DFT results

SnReSe4 (P2/m); rev-vdW-DF2; formation energy from the elements: -0.2 eV per atom
Ta2Ni2GeSi (Pmc21); DFT (LDA) (remark: doubtful: it includes the strain energy of another functional's geometry); formation energy from the elements: -0.6 eV per atom
cubic CaLu$_2$O$_4$ (#227); SCAN; formation energy from the elements: -3.7 eV per atom
Sc3ZrIn2C2 (P-3m1); MS-PBEl (remark: doubtful: it includes the strain energy of another functional's geometry); formation energy from the elements: -0.7 eV per atom
trigonal InSnCu$_2$ (#164), ordered, space group P-3m1, 75% unlike pairs; PET-OMat-S (machine-learned potential); formation energy from the elements: 0.0 eV per atom
trigonal TaNb$_3$S$_5$Te$_3$ (#156); rev-vdW-DF2; formation energy from the elements: -0.9 eV per atom
triclinic InAl$_4$AsPSb$_3$ (#1), ordered, space group P1, 80% unlike pairs; MS1; formation energy from the elements: -0.3 eV per atom
As4S3 (R-3m); r2SCAN+D3(BJ); formation energy from the elements: -0.1 eV per atom